Computed values

DFT (LDA) predicts that H₁₆As₃PF₄ [Cm, #8] (remark: doubtful: it includes the strain energy of another functional's geometry) has a mixing energy relative to H₄PF and H₄AsF in the P63mc structure of 0.315 meV atom⁻¹.
DFT-PBEsol predicts that Sb substituting for Te (next to 1 Ti and 2 V) in a sheet of TiVTe4 (1 in 24) has an electronic density of states near the Fermi level (within about 0.4 eV) of 0.665 states/eV per atom, a degree of spin polarisation around E_F of 23.13 % and a largest local magnetic moment (spin contribution) of 1.202 μ_B.
rSCAN gives a (010)-oriented slab of InGaN₂ (about 12 Å thick (on the ordered crystal's own axes), with Y for the outermost In) an ionisation energy of 3.13 eV.
DFT-r2SCAN gives ZrSnSe₄ [P2/m, #10] an electronic density of states near the Fermi level (within about 0.4 eV) of 0.177 states/eV per atom.